Task: estimate the HSE06 (partly with r²SCAN force constants) + T-matrix result for Niᵢ in zincite (ZnO) (charge state +2, 2 unpaired electrons) (remark: not checked against measurements; the defect's scattering is probably a little low; a charged defect's resonance can depend on the cell's size; leaves out scattering by the defect's spin or reorientation).
Answer: f_res,min from the phonon scattering phase shifts, sharp or broad resonance 2.3 THz

Q: What does r²SCAN + T-matrix give for Hf(Si) in beta-Si₃N₄ (zero net charge) (remark: not checked against measurements; this method makes the pure crystal's conductivity far too high)?
A: The f_res,min from the phonon scattering phase shifts, sharp or broad resonance is 3.0 THz.

Q: What does HSE06 (partly with r²SCAN force constants) + T-matrix give for the oxygen monovacancy (V_O) in α-Al₂O₃ (zero net charge) (remark: not checked against measurements; a lower structure may have been missed; this charge state may not be the stable one)?
A: The f_res,min from the phonon scattering phase shifts, sharp or broad resonance is 5.6 THz.

Q: What does PBEsol (partly with r²SCAN force constants) + T-matrix give for In on Si's site in zinc-blende GeSi (F-43m) (ordered model, charge -1) (remark: not checked against measurements; the real, disordered material conducts heat much less well)?
A: The f_res,min from the phonon scattering phase shifts, sharp or broad resonance is 1.8 THz.